{"compound": "Cu1 Si4 Ti4(010) slab", "space_group": "C2/m", "system": "7.2 Å thick film", "method": "LDA", "remark": "doubtful: it includes the strain energy of another functional's geometry", "E_surf [J/m^2]": 2.83}
{"compound": "Ca2ScO3", "space_group": "Immm", "system": "(001) surface, 9.9 Å film", "method": "PBEsol", "E_surf [J/m^2]": 0.90}
{"compound": "As1 Ba1 Cu1(110) slab", "space_group": "I41md", "system": "7.8 Å thick film", "method": "PBEsol", "E_surf [J/m^2]": 0.66}
{"compound": "Ag4 Zr1(110) slab", "space_group": "I4/m", "system": "9.2 Å thick film", "method": "MEAM (force field)", "E_surf [J/m^2]": 1.12}
{"compound": "Ca1 Pt3 Si1(100) slab", "space_group": "I4mm", "system": "8.0 Å thick film", "method": "PBEsol", "E_surf [J/m^2]": 1.54}
{"compound": "Co2 Ir1 Sc4(0001) slab", "space_group": "R-3m", "system": "14.2 Å thick film", "method": "HSE06", "remark": "doubtful: it includes the strain energy of another functional's geometry", "E_surf [J/m^2]": 1.07}
{"compound": "Mo4 Sc3(100) slab", "space_group": "I4/mmm", "system": "4.8 Å thick film", "method": "BEEF-vdW", "remark": "doubtful: it includes the strain energy of another functional's geometry", "E_surf [J/m^2]": 2.10}
{"compound": "CuCoS2", "space_group": "R-3m", "system": "(11-20) surface, 5.0 Å film", "method": "MACE-MPA-0 (machine-learned potential)", "E_surf [J/m^2]": 0.64}
{"compound": "Al4 Pt1 Ru3(11-20) slab", "space_group": "R-3m", "system": "6.3 Å thick film", "method": "r²SCAN+SOC", "remark": "doubtful: it includes the strain energy of another functional's geometry", "E_surf [J/m^2]": 2.42}
{"compound": "Ca1 O5 Sr4(110) slab", "space_group": "I4/m", "system": "16.9 Å thick film", "method": "MACE-MPA-0+D3(BJ) (machine-learned potential)", "E_surf [J/m^2]": 1.20}
{"compound": "IrRh3", "space_group": "Pm-3m", "system": "(111) surface, 6.6 Å film", "method": "HSE12s", "remark": "doubtful: it includes the strain energy of another functional's geometry", "E_surf [J/m^2]": 2.31}
{"compound": "Al5 As4 N1(010) slab", "space_group": "Cm", "system": "3.8 Å thick film", "method": "PET-MAD-S 1.6 (machine-learned potential)", "E_surf [J/m^2]": 0.56}